Calculated properties

Calculations on Ga6AlP3As4 in R3m, rhombohedral with SevenNet-l3i5 (machine-learned potential) yield a bulk modulus of 65 GPa.
With SevenNet-l3i5 (machine-learned potential), we obtain for Zr4CdSnC2 in P-6m2 a formation energy of -0.70 eV per atom.
Calculations on Mo3ReTe8 in Pmm2 with rSCAN (remark: doubtful: it includes the strain energy of another functional's geometry) yield a formation energy of -0.19 eV per atom.
With HSEsol, we obtain for ilmenite-type ZnTiO3 in R-3 a computed smallest direct gap of 4.696 eV. Experimentally, it has a band gap of 3.1 eV.
Calculations on SnP3 in R-3m, rhombohedral (at 4 GPa) with PBE yield a density of states within about 0.2 eV of the Fermi level of 0.232 states/eV per atom.
Calculations on Cu2CdGeTe4 in I-4, tetragonal with PET-OMAD-S (machine-learned potential) yield a lowest optical phonon at the zone centre (negative if imaginary) of 44.59 cm⁻¹.
With PBEsol, we obtain for chalcopyrite CuAlS2 a density of 3.552 g/cm³, a mean distance to the nearest neighbour of 2.269 Å, a lattice constant a of 5.258 Å, a lattice constant c of 10.46 Å and a mean distance from the S site to its 4 nearest neighbours of 2.273 Å. Experimentally, it has a density of 3.45 g/cm³ and a = 5.336, c = 10.444 Å (chalcopyrite).
With LDA, we obtain for a freestanding sheet of ordered Hf0.5Zr0.5S2 (+2% biaxial strain in its plane) a computed smallest direct gap of 1.228 eV.
With r²SCAN, we obtain for CuZr in Cm, monoclinic a density of states within about 0.2 eV of the Fermi level of 0.881 states/eV per atom.
With PBEsol, we obtain for LaPt4In in F-43m, cubic (-0.5% biaxial strain in the (001) plane) a density of states within about 0.2 eV of the Fermi level of 0.471 states/eV per atom, an energy relative to the unstrained cell of 0.621 meV/atom and a mean in-plane stress, positive in tension of -1.078 GPa.
With PBE+D3(BJ), we obtain for Sb2S3 in R-3m (remark: without LO-TO splitting) a highest zone-center phonon of 286 cm⁻¹.
With PBE, we obtain for Li2TaNbO6 in R3 (+3% biaxial strain in the (0001) plane) a volume of 11.3 Å³ per atom.
With PBEsol, we obtain for LaSc3O6 in P3m1, trigonal a density of 5.068 g/cm³, a mean distance to the nearest neighbour of 2.159 Å, a lattice constant a of 3.526 Å, a lattice constant c of 11.26 Å and a mean distance from the Sc site to its first shell of neighbours of 2.145 Å.
With r²SCAN, we obtain for WC-type NbN a lowest optical phonon at the zone centre (negative if imaginary) of 519.4 cm⁻¹.
Calculations on ordered In0.2Ga0.4Al0.4N in Cm, monoclinic with PBEsol (remark: doubtful) yield a hole mass (harmonic mean over directions) of 0.961 m_e.
With PBE, we obtain for Zr4N4SO in Cm, monoclinic a hole mass (harmonic mean over directions) of 0.784 m_e.
With PBE, we obtain for Y2InN3 in Immm, orthorhombic a formation energy of -1.04 eV per atom.
With PBE0@PBE, we obtain for WS2 in P63/mmc, hexagonal a computed band gap of 2.00 eV. Experimentally, it has a band gap of 1.3 eV (approximate).
With PET-MAD-S 1.6+D3(BJ) (machine-learned potential), we obtain for Hf3Si3N8 in P-6, hexagonal a bulk modulus of 143 GPa.
Calculations on ordered Al0.5Ga0.5P in P-4m2, tetragonal with PET-OMAD-S+D3(BJ) (machine-learned potential) yield a volume of 19.8 Å³ per atom.
Calculations on MoPt in P-6m2, hexagonal with PBEsol yield a volume of 15.0 Å³ per atom.
Calculations on MgZn2O3 in Cmc21 (+3% shear strain between [010] and [100]) with LDA yield an electron effective mass of 0.25 electron masses.
Calculations on NbVCN in Pmm2, orthorhombic (on the lattice of TaNbCN) with PBE yield a computed band gap of 0.00 eV.
Calculations on alpha-Sn with PBE yield a Poisson's ratio (Hill average) of 0.259, a Vickers hardness (empirical estimate) of 3.122 GPa, a longitudinal speed of sound in a polycrystal of 3.439 km/s, a transverse speed of sound in a polycrystal of 1.961 km/s and an elastic Debye temperature of 195.3 K. Experiment gives it a Debye temperature of 210 K (gray, calorimetric, low-temperature limit). Experiment gives Sn (I41/amd) a longitudinal speed of sound of 3320 m/s (298 K, rolled). Experiment gives Sn (beta (white tin), I41/amd) a Poisson's ratio of 0.33. Experiment gives Sn (body-centred tetragonal, I41/amd) a Vickers hardness of 5.2 kgf/mm². Experiment gives Sn (β-Sn (white), I41/amd) a transverse speed of sound of 1650 m/s, or 1.65 km/s (293 K).